r2SCAN+rVV10 gives a bilayer of boron phosphide on WSSe (S-W-Se from the bottom) in AbA Ca stacking (sites lettered from the bottom, anions in capitals, strained to a common lattice) (remark: not checked against measurements) a ΔE w.r.t. AbA Bc stacking of 39.58 meV per unit cell, a vertical separation between the closest atomic planes of neighboring layers of 3.747 Å, an electrostatic potential step Δφ across the slab (vacuum above minus below) of 805.2 mV, a wavenumber of the rigid-layer breathing mode of 48.1 cm-1 and an interlayer electron transfer (bottom to top) of -3.81 ×10¹² cm⁻².